{"formula": "Sr3Rh2Sn7", "sg": "Cmmm", "xc": "DFT (r2SCAN)", "volume-normalized absorption cross section of a small nanosphere in water (400–700 nm) [μm²/μm³]": 20, "volume-normalized absorption cross section of a small nanosphere in water (700–1350 nm) [μm²/μm³]": 6.3}
{"formula": "FeCo2", "sg": "Cmcm", "xc": "DFT (r2SCAN)", "volume-normalized absorption cross section of a small nanosphere in water (400–700 nm) [μm²/μm³]": 15, "volume-normalized absorption cross section of a small nanosphere in water (700–1350 nm) [μm²/μm³]": 5.6}
{"formula": "Sc-Ru-Pd-In compound Sc3Ru2PdIn3", "sg": "No. 189", "xc": "DFT (r2SCAN)", "volume-normalized absorption cross section of a small nanosphere in water (400–700 nm) [μm²/μm³]": 15, "volume-normalized absorption cross section of a small nanosphere in water (700–1350 nm) [μm²/μm³]": 6.7}
{"formula": "Ca-Y-Pt compound CaY2Pt3", "sg": "No. 123", "xc": "DFT (r2SCAN)", "volume-normalized absorption cross section of a small nanosphere in water (400–700 nm) [μm²/μm³]": 30, "volume-normalized absorption cross section of a small nanosphere in water (700–1350 nm) [μm²/μm³]": 7.1}
{"formula": "Zr-Ir-Al compound Zr2Ir2Al", "sg": "No. 71", "xc": "DFT (r2SCAN)", "volume-normalized absorption cross section of a small nanosphere in water (400–700 nm) [μm²/μm³]": 15, "volume-normalized absorption cross section of a small nanosphere in water (700–1350 nm) [μm²/μm³]": 5.5}
{"formula": "Sr2Pd2Sb3 (strontium palladium antimonide)", "sg": "No. 63", "xc": "r2SCAN+rVV10", "volume-normalized absorption cross section of a small nanosphere in water (400–700 nm) [μm²/μm³]": 19, "volume-normalized absorption cross section of a small nanosphere in water (700–1350 nm) [μm²/μm³]": 8.1}
{"formula": "Rh-Ir-Pt compound Rh4Ir4Pt5", "sg": "No. 87", "xc": "DFT (r2SCAN)", "volume-normalized absorption cross section of a small nanosphere in water (400–700 nm) [μm²/μm³]": 7.4, "volume-normalized absorption cross section of a small nanosphere in water (700–1350 nm) [μm²/μm³]": 1.5}
{"formula": "YRh2Al3", "sg": "P6/mmm", "xc": "DFT (r2SCAN)", "volume-normalized absorption cross section of a small nanosphere in water (400–700 nm) [μm²/μm³]": 25, "volume-normalized absorption cross section of a small nanosphere in water (700–1350 nm) [μm²/μm³]": 6.7}